Computed values

Q: What does HSE06 hybrid DFT give for the (001) surface of ZrTa8Nb2 (C2/m) (14.3 Å film)?
A: The density of states within about 0.2 eV of the Fermi energy is 0.926 states/eV per atom.

Task: estimate the rev-vdW-DF2 result for the (1 0 1) Nb2TaGe2 surface (P4/mbm) (9.4 Å film).
Answer: density of states within about 0.2 eV of the Fermi energy 0.610 states/eV per atom